Computed values

Crystal; System; Theory; Remark; Result
beta-molybdenum trichloride; -; r²SCAN+rVV10//rev-vdW-DF2; "not checked against measurements; open d shells are described poorly without a U"; enthalpy of formation at 298 K from solid Mo and Cl2 gas at 1 bar (harmonic approximation) -1.239 eV per atom
ferroelectric orthorhombic hafnium oxide; As interstitial defect, chemical potentials referenced to the elemental phases; hybrid DFT (HSE06); "a lower state may be missing; an unsure finite-size correction; not checked against measurements"; defect formation energy at the valence band maximum (q = +5) -6.09 eV